{"compound": "Ta substituting for Mo in an isolated 2H-MoS2 monolayer biaxially compressed by 2%", "method": "rev-vdW-DF2", "remark": "not checked against measurements", "E_f (q = 0) relative to bcc Ta and bcc Mo [eV]": -0.04}